Zr5GaSn3 in P63/mcm was studied in Ziman's formula (on r2SCAN's electron-phonon coupling, with PBEsol's spin-orbit correction), where its rise of the phonon-limited resistivity with temperature at 300 K in r2SCAN, with any correction for spin-orbit coupling equals 0.358 % per K.
Within Ziman's formula (on r2SCAN's electron-phonon coupling, with PBEsol's spin-orbit correction), V8Sn in R-3, No. 148 (spin-orbit: if heavy) is found to have a rise of the phonon-limited resistivity with temperature at 300 K in r2SCAN, with any correction for spin-orbit coupling of 0.380 % per K.
Within Ziman's formula (on r2SCAN's electron-phonon coupling, with PBEsol's spin-orbit correction), Ta2V3Mn in R-3m is found to have a rise of the phonon-limited resistivity with temperature at 300 K in r2SCAN, with any correction for spin-orbit coupling of 0.401 % per K.
Hf5CuSb3 in P63/mcm was studied in Ziman's formula (on r2SCAN's electron-phonon coupling, with PBEsol's spin-orbit correction), where its rise of the phonon-limited resistivity with temperature at 300 K in r2SCAN, with any correction for spin-orbit coupling equals 0.349 % per K.
Ba2PdSn6 in P-3m1, No. 164 was studied in Ziman's formula (on r2SCAN's electron-phonon coupling, with PBEsol's spin-orbit correction), where its rise of the phonon-limited resistivity with temperature at 300 K in r2SCAN, with any correction for spin-orbit coupling equals 0.340 % per K.
Within Ziman's formula (on r2SCAN's electron-phonon coupling, with PBEsol's spin-orbit correction), Y3As2Te in I4/mmm, No. 139 is found to have a rise of the phonon-limited resistivity with temperature at 300 K in r2SCAN, with any correction for spin-orbit coupling of 0.359 % per K.
IrHgIn3 in Pm-3m, No. 221 was studied in Ziman's formula (on r2SCAN's electron-phonon coupling, with PBEsol's spin-orbit correction), where its rise of the phonon-limited resistivity with temperature at 300 K in r2SCAN, with any correction for spin-orbit coupling equals 0.341 % per K.
Within Ziman's formula (on r2SCAN's electron-phonon coupling, with PBEsol's spin-orbit correction), Zr10Al3Sb3 in P-62m, No. 189 is found to have a rise of the phonon-limited resistivity with temperature at 300 K in r2SCAN, with any correction for spin-orbit coupling of 0.359 % per K.
BaPt3Si in P4mm, No. 99 was studied in Ziman's formula (on r2SCAN's electron-phonon coupling, with PBEsol's spin-orbit correction), where its rise of the phonon-limited resistivity with temperature at 300 K in r2SCAN, with any correction for spin-orbit coupling equals 0.356 % per K.
Hf3ZnN in Cmcm was studied in Ziman's formula (on r2SCAN's electron-phonon coupling, with PBEsol's spin-orbit correction), where its rise of the phonon-limited resistivity with temperature at 300 K in r2SCAN, with any correction for spin-orbit coupling equals 0.366 % per K.
Hf3NbC4 in R-3m, No. 166 was studied in Ziman's formula (on r2SCAN's electron-phonon coupling, with PBEsol's spin-orbit correction), where its rise of the phonon-limited resistivity with temperature at 300 K in r2SCAN, with any correction for spin-orbit coupling equals 0.446 % per K.
HfReSi in P-62m, No. 189 was studied in Ziman's formula (on r2SCAN's electron-phonon coupling, with PBEsol's spin-orbit correction), where its rise of the phonon-limited resistivity with temperature at 300 K in r2SCAN, with any correction for spin-orbit coupling equals 0.384 % per K.
Th3Au in Cmcm, No. 63 was studied in Ziman's formula (on r2SCAN's electron-phonon coupling, with PBEsol's spin-orbit correction), where its rise of the phonon-limited resistivity with temperature at 300 K in r2SCAN, with any correction for spin-orbit coupling equals 0.340 % per K.
Within Ziman's formula (on r2SCAN's electron-phonon coupling, with PBEsol's spin-orbit correction), ZrCuSn2 in P4/nmm, No. 129 is found to have a rise of the phonon-limited resistivity with temperature at 300 K in r2SCAN, with any correction for spin-orbit coupling of 0.351 % per K.
L12 LiAu3 was studied in Ziman's formula (on r2SCAN's electron-phonon coupling, with PBEsol's spin-orbit correction), where its rise of the phonon-limited resistivity with temperature at 300 K in r2SCAN, with any correction for spin-orbit coupling equals 0.347 % per K.
Within Ziman's formula (on r2SCAN's electron-phonon coupling, with PBEsol's spin-orbit correction), YPtGa in Pnma, No. 62 is found to have a rise of the phonon-limited resistivity with temperature at 300 K in r2SCAN, with any correction for spin-orbit coupling of 0.348 % per K.
Within Ziman's formula (on r2SCAN's electron-phonon coupling, with PBEsol's spin-orbit correction), SrRhSn3 in I4mm, No. 107 is found to have a rise of the phonon-limited resistivity with temperature at 300 K in r2SCAN, with any correction for spin-orbit coupling of 0.346 % per K.
Within Ziman's formula (on r2SCAN's electron-phonon coupling, with PBEsol's spin-orbit correction), Pt7Sn in Fm-3m, No. 225 is found to have a rise of the phonon-limited resistivity with temperature at 300 K in r2SCAN, with any correction for spin-orbit coupling of 0.345 % per K.
ScPtAl in Pnma, No. 62 was studied in Ziman's formula (on r2SCAN's electron-phonon coupling, with PBEsol's spin-orbit correction), where its rise of the phonon-limited resistivity with temperature at 300 K in r2SCAN, with any correction for spin-orbit coupling equals 0.367 % per K.
Within Ziman's formula (on r2SCAN's electron-phonon coupling, with PBEsol's spin-orbit correction), YPtGa3 in I4mm, No. 107 is found to have a rise of the phonon-limited resistivity with temperature at 300 K in r2SCAN, with any correction for spin-orbit coupling of 0.347 % per K.
Within Ziman's formula (on r2SCAN's electron-phonon coupling, with PBEsol's spin-orbit correction), PtAs in P-3m1, No. 164 is found to have a rise of the phonon-limited resistivity with temperature at 300 K in r2SCAN, with any correction for spin-orbit coupling of 0.357 % per K.
NaPtGe2As in I4mm, No. 107 (spin-orbit: if heavy) was studied in Ziman's formula (on r2SCAN's electron-phonon coupling, with PBEsol's spin-orbit correction), where its rise of the phonon-limited resistivity with temperature at 300 K in r2SCAN, with any correction for spin-orbit coupling equals 0.351 % per K.
Within Ziman's formula (on r2SCAN's electron-phonon coupling, with PBEsol's spin-orbit correction), LiPt3Be2 in P4/mmm, No. 123 (spin-orbit: if heavy) is found to have a rise of the phonon-limited resistivity with temperature at 300 K in r2SCAN, with any correction for spin-orbit coupling of 0.410 % per K.
ScHf2N2 in Immm, No. 71 was studied in Ziman's formula (on r2SCAN's electron-phonon coupling, with PBEsol's spin-orbit correction), where its rise of the phonon-limited resistivity with temperature at 300 K in r2SCAN, with any correction for spin-orbit coupling equals 0.422 % per K.
Within Ziman's formula (on r2SCAN's electron-phonon coupling, with PBEsol's spin-orbit correction), Hf2ZrAlN in Cmcm is found to have a rise of the phonon-limited resistivity with temperature at 300 K in r2SCAN, with any correction for spin-orbit coupling of 0.385 % per K.
Within Ziman's formula (on r2SCAN's electron-phonon coupling, with PBEsol's spin-orbit correction), Sr3Ta4O12 in Im-3, No. 204 is found to have a rise of the phonon-limited resistivity with temperature at 300 K in r2SCAN, with any correction for spin-orbit coupling of 0.491 % per K.
Sc5Sb4Te in Immm was studied in Ziman's formula (on r2SCAN's electron-phonon coupling, with PBEsol's spin-orbit correction), where its rise of the phonon-limited resistivity with temperature at 300 K in r2SCAN, with any correction for spin-orbit coupling equals 0.370 % per K.
Within Ziman's formula (on r2SCAN's electron-phonon coupling, with PBEsol's spin-orbit correction), testibiopalladite (PdSbTe) (spin-orbit: if heavy) is found to have a rise of the phonon-limited resistivity with temperature at 300 K in r2SCAN, with any correction for spin-orbit coupling of 0.348 % per K.
ThMg16Al12 in I-43m, No. 217 was studied in Ziman's formula (on r2SCAN's electron-phonon coupling, with PBEsol's spin-orbit correction), where its rise of the phonon-limited resistivity with temperature at 300 K in r2SCAN, with any correction for spin-orbit coupling equals 0.375 % per K.
Within Ziman's formula (on r2SCAN's electron-phonon coupling, with PBEsol's spin-orbit correction), Sc6BeTe2 in P-62m, No. 189 is found to have a rise of the phonon-limited resistivity with temperature at 300 K in r2SCAN, with any correction for spin-orbit coupling of 0.367 % per K.
Within Ziman's formula (on r2SCAN's electron-phonon coupling, with PBEsol's spin-orbit correction), PdSn4 in Ccce is found to have a rise of the phonon-limited resistivity with temperature at 300 K in r2SCAN, with any correction for spin-orbit coupling of 0.342 % per K.
Within Ziman's formula (on r2SCAN's electron-phonon coupling, with PBEsol's spin-orbit correction), Ta4Nb4W in I4/mmm, No. 139 (spin-orbit: if heavy) is found to have a rise of the phonon-limited resistivity with temperature at 300 K in r2SCAN, with any correction for spin-orbit coupling of 0.355 % per K.